Simulation summary

Palladium at the tungsten position (Pd_W) in tungsten disilicide (WSi₂) (#139) (chemical potentials bounded by the elemental phases or spontaneous vacancy formation, competing compounds not considered) was studied in PBEsol on r2SCAN geometries (remark: not checked against measurements; may not be converged with the cell's size), where its solution energy (W-rich, Pd from bulk Pd) equals 1.79 eV and its solution energy (Si-rich, Pd from bulk Pd) equals 0.45 eV.
Within RPBE on rescaled r2SCAN geometries, Br trapped at a vacancy of Ti in Ti2N (P42/mnm) (Br next to 4 N and 5 Ti, including the vacancy's formation, Br taken from HBr with release of H2, removed Ti referred to the pure element) (remark: not checked against measurements) is found to have a solution energy (without zero-point energy) of 4.82 eV and a solution energy (with zero-point energy from r2SCAN) of 4.83 eV.
Within r2SCAN, Ga on N's site in Ta4N5 (I4/m) (the lowest of the inequivalent sites, rich limits set by the pure elements or spontaneous vacancies, ignoring other compounds) (remark: not checked against measurements) is found to have a solution energy (Ta-rich, Ga from bulk Ga) of 2.57 eV and a solution energy (N-rich, Ga from bulk Ga) of 4.13 eV.
Within optB86b-vdW on r2SCAN geometries, the cadmium interstitial (Cdᵢ) in diniobium nitride (Nb₂N) (#162) (remark: not checked against measurements) is found to have a solution energy (against bulk Cd) of 7.25 eV.
Potassium at the silicon position (K_Si) in iridium monosilicide (IrSi) (#62) (chemical potentials bounded by the elemental phases or spontaneous vacancy formation, competing compounds not considered) was studied in optB86b-vdW on r2SCAN geometries (remark: not checked against measurements; may not be converged with the cell's size), where its solution energy (Ir-rich, K from bulk K) equals 4.37 eV and its solution energy (Si-rich, K from bulk K) equals 5.66 eV.
Within r2SCAN+rVV10 on r2SCAN geometries, an extra Ag atom in amorphous La2Si2O7 (charge 0, mean over cells' lowest sites) (remark: not checked against measurements; a learned potential made the glass; the glass settled further in some cells) is found to have a solution energy (against bulk Ag) of 2.30 eV and a solution energy (against a free Ag atom) of -0.87 eV.
Within r2SCAN, an Rh atom dissolved interstitially in amorphous Al₃O₃N (charge +2, Fermi level at the gap centre, ⟨lowest-energy site⟩ averaged over the simulation cells) (remark: not checked against measurements; a learned potential made the glass) is found to have a solution energy (against bulk Rh) of 3.74 eV and a solution energy (against a free Rh atom) of -1.67 eV.
Rhenium at the zirconium position (Re_Zr) in zirconium carbide (ZrC) (#225) (chemical potentials bounded by the elemental phases or spontaneous vacancy formation, competing compounds not considered) was studied in r2SCAN (remark: not checked against measurements), where its solution energy (Zr-rich, Re from bulk Re) equals 2.25 eV and its solution energy (C-rich, Re from bulk Re) equals 1.10 eV.
Within RPBE on r2SCAN geometries, the aluminum interstitial (Alᵢ) in niobium disilicide (NbSi₂) (#180) (remark: not checked against measurements; it pushes an atom of Si off its site) is found to have a solution energy (against bulk Al) of 3.32 eV.
Bismuth at the niobium position (Bi_Nb) in niobium nitride (NbN) (#187) (chemical potentials bounded by the elemental phases or spontaneous vacancy formation, competing compounds not considered) was studied in r2SCAN (remark: not checked against measurements), where its solution energy (Nb-rich, Bi from bulk Bi) equals 6.96 eV and its solution energy (N-rich, Bi from bulk Bi) equals 4.30 eV.
Within PBEsol on r2SCAN geometries, vanadium at the niobium position in niobium trialuminide (NbAl₃) (#139) (remark: not checked against measurements) is found to have a solution energy (against bulk V and bulk Nb) of 0.70 eV.
Cd on Si's site in NiSi (Pnma) (rich limits set by the pure elements or spontaneous vacancies, ignoring other compounds) was studied in r2SCAN (remark: not checked against measurements), where its solution energy (Ni-rich, Cd from bulk Cd) equals 0.60 eV and its solution energy (Si-rich, Cd from bulk Cd) equals 1.55 eV.
Tantalum at the ruthenium position (Ta_Ru) in ruthenium monosilicide (RuSi) (#221) (chemical potentials bounded by the elemental phases or spontaneous vacancy formation, competing compounds not considered) was studied in optB86b-vdW on r2SCAN geometries (remark: not checked against measurements), where its solution energy (Ru-rich, Ta from bulk Ta) equals 1.13 eV and its solution energy (Si-rich, Ta from bulk Ta) equals 0.52 eV.
Within r2SCAN, an extra Sn atom in amorphous La2O3 (charge 0, mean over cells' lowest sites) (remark: not checked against measurements; a learned potential made the glass; the glass settled further in some cells) is found to have a solution energy (against bulk Sn) of 1.38 eV and a solution energy (against a free Sn atom) of -1.74 eV.
Within r2SCAN+rVV10 on rescaled r2SCAN geometries, the B–vacancy complex in tantalum (Ta) (#229) (B coordinated by 9 Ta, vacancy formation energy included, relative to α-rhombohedral boron) (remark: not checked against measurements) is found to have a solution energy (without zero-point energy) of 1.85 eV.
Within r2SCAN, one I atom captured by the Rh monovacancy in rhodium aluminide (RhAl) (#221) (I coordination: 8 Al + 6 Rh, vacancy E_f included, I ref.: HI with H₂ evolved, Rh ref.: pure element) (remark: not checked against measurements) is found to have a solution energy (without zero-point energy) of 8.18 eV and a solution energy (with zero-point energy) of 8.19 eV.
Within r2SCAN+rVV10 on rescaled r2SCAN geometries, the chlorine interstitial (Clᵢ) in titanium disilicide (TiSi₂) (#63) (most favorable site, Cl coordination: 4 Si + 3 Ti, host Si off-lattice, referenced to HCl with H₂ as product) (remark: not checked against measurements) is found to have a solution energy (without zero-point energy) of 6.84 eV and a solution energy (with zero-point energy from r2SCAN) of 6.86 eV.
Tin at the nitrogen position (Sn_N) in tantalum nitride (TaN) (#189) (chemical potentials bounded by the elemental phases or spontaneous vacancy formation, competing compounds not considered) was studied in r2SCAN (remark: not checked against measurements; may not be converged with the cell's size), where its solution energy (Ta-rich, Sn from bulk Sn) equals 9.06 eV and its solution energy (N-rich, Sn from bulk Sn) equals 11.76 eV.
Within r2SCAN+rVV10 on rescaled r2SCAN geometries, F trapped at a vacancy of Mo in MoSi2 (I4/mmm) (F next to 1 Si, including the vacancy's formation, F taken from F2 gas, removed Mo referred to the pure element) (remark: not checked against measurements; vacancy energies converge slowly with the cell's size in this crystal) is found to have a solution energy (without zero-point energy) of 2.04 eV and a solution energy (with zero-point energy from r2SCAN) of 2.07 eV.
Within PBEsol on rescaled r2SCAN geometries, one P atom captured by the Ti monovacancy in Ti₂AlC (#194) (5 Ti and 7 Al around P, one Al hop giving V_Al + Al_Ti, vacancy E_f included, P uptake from PH₃ with H₂ evolution, removed Ti relative to its elemental phase) (remark: not checked against measurements) is found to have a solution energy (without zero-point energy) of 1.02 eV and a solution energy (with zero-point energy from r2SCAN) of 0.81 eV.
Iridium at the nitrogen position (Ir_N) in molybdenum mononitride (MoN) (#62) was studied in optB86b-vdW on r2SCAN geometries (remark: not checked against measurements; the perfect host can distort, which makes this less sure), where its solution energy (against bulk Ir and N2) equals 6.58 eV.
Lanthanum at the cobalt position (La_Co) in cobalt disilicide (CoSi₂) (#225) was studied in RPBE on r2SCAN geometries (remark: not checked against measurements), where its solution energy (against bulk La and bulk Co) equals 4.65 eV.
Within optB86b-vdW on r2SCAN geometries, osmium at the carbon position (Os_C) in ditungsten carbide (W₂C) (#162) (lowest-energy inequivalent site, rich limits bounded by the elemental phases or spontaneous vacancy formation, competing compounds not considered) (remark: not checked against measurements) is found to have a solution energy (W-rich, Os from bulk Os) of 4.92 eV and a solution energy (C-rich, Os from bulk Os) of 5.08 eV.
Within PBE0-D3(BJ) on r2SCAN+rVV10 geometries, one Kr atom in a-MgSiO₃ (deepest energy well in a single cell, centered 2.33 Å from the closest atom of the undisturbed matrix, with a closest contact of 2.74 Å between Kr and O) (remark: not checked against measurements; a learned potential made the glass; bonds of the glass change) is found to have a solution energy (from the free gas, negative if bound) of 0.68 eV.